When W_4 cluster adsorbed on Ag(111) (most stable of the structures adsorbed flat) is calculated with r2SCAN+rVV10, the shortest W-W distance within the cluster is 2.35 Å, the shortest distance to a surface Ag atom is 2.77 Å, the net Bader charge on the cluster is 0.78 e, the net Hirshfeld spin moment on the cluster is 0.0 μB and the adhesion energy against the free cluster frozen in this shape (positive if bound) is 6.95 eV.